{"formula": "an As vacancy near the interface of pseudomorphic Al0.25Ga0.75As on GaAs(001)", "case": "2.1 Å into the Al0.25Ga0.75As from interface 1, at a site bonded to 1 Al + 3 Ga", "xc": "HSE06", "remark": "one site in one model; this method missed its lab check", "effective correlation energy U (charge +2) [eV]": -0.33, "effective correlation energy U (charge +1) [eV]": 0.97}
{"formula": "monoclinic Ga₂O₃", "case": "beryllium–zirconium complex (Be(Ga)–Zr(Ga)), charge +1, spin 1/2, on the Ga site with 4 O at a mean 1.84 Å and the Ga site with 6 O at a mean 2.00 Å, about C1 symmetry, nucleus: Ga with 6 O at 1.91 to 2.11 Å, 2.11 Å from the atom with the most spin", "xc": "r²SCAN on HSE06 geometries", "quadrupole coupling eQVzz/h of ⁶⁹Ga [MHz]": 21.2, "net spin on the atom (in its Voronoi cell) [electrons]": -0.007}
{"formula": "GaN:Lu (33.3 cat%), layered hexagonal structure with the layers fixed flat", "case": "clamped to the wurtzite phase's (0001) plane at +3% biaxial strain, one quasi-random Ga32Lu16N48 cell", "xc": "PBEsol", "remark": "not checked against measurements", "lattice constant a [Å]": 3.460, "lattice constant c [Å]": 4.760}
{"formula": "single H2O inserted into amorphous In-Ga-Zn oxide (1:1:2 cation ratio) as an intact molecule or an OH pair", "case": "Fermi level at the conduction band minimum, against water vapour", "xc": "r2SCAN", "remark": "a learned potential made the glass; not checked against measurements, and a related check on crystals missed; without dispersion", "standard deviation over sites beside voids of the formation energy (charge 0, as two hydroxyls) [eV]": 0.35}
{"formula": "S/Ta(110) penetration TS", "case": "1.6 S atoms/nm², between its most stable site up to 2.15 Å deep and that 2.15 to 4.3 Å deep", "xc": "rev-vdW-DF2", "remark": "the saddle leads to a state with a displaced host atom", "height of S above the clean surface's top atoms [Å]": -1.63, "distance from S to the nearest Ta [Å]": 2.24, "Bader charge of S [e]": -1.35}
{"formula": "ferroelectric orthorhombic HfO₂", "case": "fluorine–lanthanum complex (F(O)–La(Hf)), charge +1, spin 1/2, on the O site with 3 Hf at a mean 2.10 Å, about C1 symmetry, nucleus: Hf with 7 O at 2.02 to 2.26 Å, 2.1 Å from the atom with the most spin", "xc": "r²SCAN on HSE06 geometries", "remark": "a lower, rearranged state exists; the electron may be partly the host's own", "net spin on the atom (in its Voronoi cell) [electrons]": -0.011}
{"formula": "the reactant complex of the gas-phase ligand exchange Al(CH3)2Cl + SiH(CH3)3 → AlH(CH3)Cl + Si(CH3)4", "case": "singlet", "xc": "r²SCAN-D4//ωB97X-D3(BJ)", "remark": "not checked against measurements", "enthalpy at 298 K relative to the separated reactants [kJ/mol]": -40.9}
{"formula": "reaction Si2Cl6* → 2 SiCl3* on Si-terminated CoSi2(111) precovered with 0.7 iPr-dad per nm²", "case": "1.49 nm² cell, iPr-dad: 1,4-diisopropyl-1,4-diazabutadiene", "xc": "harmonic transition-state theory on RPBE//rev-vdW-DF2", "remark": "only an estimate, as no saddle converged; may be too fast, as any rise to the separated fragments isn't counted", "log10 of the reaction probability per collision from the gas (300 °C, if the layer doesn't block it)": -28.1}
{"formula": "monoclinic ZrO2", "sg": "P21/c", "case": "vacancy on O's site, fourfold O site, neutral, 1e20 defects/cm³", "xc": "HSE06 (partly with r²SCAN force constants) + T-matrix and Boltzmann transport", "remark": "the same calculation in r2SCAN missed its lab check; the host's anharmonic force constants fit less well than usual; a lower structure may have been missed; this charge state may not be the stable one", "mean phonon-defect scattering rate (1.5 THz) [ns⁻¹]": 0.56, "mean phonon-defect scattering rate (2 THz) [ns⁻¹]": 1.8, "mean phonon-defect scattering rate (3 THz) [ns⁻¹]": 11, "mean phonon-defect scattering rate (4 THz) [ns⁻¹]": 24, "mean phonon-defect scattering rate (6 THz) [ns⁻¹]": 28, "mean phonon-defect scattering rate (8 THz) [ns⁻¹]": 29}
{"formula": "a-InGaO (In:Ga = 1:5)", "case": "Ga atom (bonded to 4 O; 3.95 Å from the defect) at an O vacancy (charge 0; the missing O was bonded to 1 In and 2 Ga; nearest metals Ga at 1.3 Å, Ga at 1.4 Å, In at 2.6 Å, Ga at 3.3 Å and In at 3.7 Å)", "xc": "r2SCAN", "remark": "such values missed their lab check; a learned potential made the glass", "quadrupole coupling C_Q of ⁷¹Ga [MHz]": 24.8, "field-gradient asymmetry η": 0.71}
{"formula": "a-InZnO (In:Zn = 1:2)", "case": "Zn atom (bonded to 4 O; 3.42 Å from the defect) (the higher in coupling of 2 such) at an O vacancy holding one H (charge -1; as H on metal; the missing O was bonded to 4 Zn; nearest metals Zn at 1.8 Å, Zn at 1.8 Å, Zn at 2.0 Å, Zn at 2.1 Å and Zn at 2.9 Å)", "xc": "LAK on r²SCAN geometries", "remark": "such values missed their lab check; a learned potential made the glass; it may ionize in a larger cell; metals trap two of the electrons, and in HSE06 such forms are almost never as stable as charge +1", "quadrupole coupling C_Q of ⁶⁷Zn [MHz]": 19.1}
{"formula": "the reaction NiCl2* → NiCl* + Cl* on Al/Ni-terminated NiAl(110) precovered with 22.4 Ni per nm²", "case": "0.94 nm² cell", "xc": "harmonic transition-state theory on RPBE//rev-vdW-DF2", "remark": "the surface itself rearranges; the layer rearranges into a higher form than its reference, and a lower one may exist; an adsorbed state may be short-lived; the saddle has no imaginary mode on a rigid slab; the program warned about an electronic state; the saddle is mainly another motion than the bond's breaking", "log10 of the forward rate constant in s⁻¹ (200 °C)": 4.6, "log10 of the forward rate constant in s⁻¹ (300 °C)": 6.0, "log10 of the forward rate constant in s⁻¹ (400 °C)": 6.9}